DFT results

Task: estimate the ωB97M-V/C-PCM//B3LYP-D4 result for the aqueous cleavage of the Hf-O bond of Hf(OH)3-OY(OH)2(H2O) (a cluster model of doped or mixed HfO2) by HF with H3O⁺ (3 further explicit waters, etchant at 1 mol/L, its parts already together, a path on which the metal first binds the new group) (remark: this method missed its lab check; the change with temperature is unreliable; the metal has fewer neighbors than in many solids, so may react far more easily than its film; the metal may hold too few waters; ωB97M-V's barriers on metals are below measured ones; forms with a further bridge, which can be much lower, were left out).
Answer: log10 of the per-bond transition state theory rate in s⁻¹ at 80 °C with 1 M preformed etchant complex 4.6

Task: estimate the r²SCAN result for the C_F defect in rhombohedral AlF3.
Answer: carbon Bader net charge at a total defect charge of +5 2.63 e

Task: estimate the RPBE//rev-vdW-DF2 result for CH3CH(CH3)NCHCHNC(CH3)CH3 on Ni(111) (remark: the same calculation in rev-vdW-DF2 missed its lab check).
Answer: energy of formation from CH4(g), NH3(g) and H2(g) 9.70 eV

Q: What does PBEsol (partly with r2SCAN force constants) + T-matrix and Boltzmann transport give for the Zn_In defect in c-In2O3 (indium site with C2 site symmetry, charge-neutral, 1 unpaired electron, 1e20 defects per cm³) (remark: the same calculation in r2SCAN missed its lab check; leaves out scattering by the defect's spin or reorientation; the change in the bonds probably reaches beyond the atoms calculated; sensitive to a small gap between the defect's levels)?
A: The κ_lat at 300 K with the defects modeled as pure mass disorder is 12.6 W/m·K and the κ_lat at 300 K with the defect modeled as a pure force-constant perturbation is 11.6 W/m·K.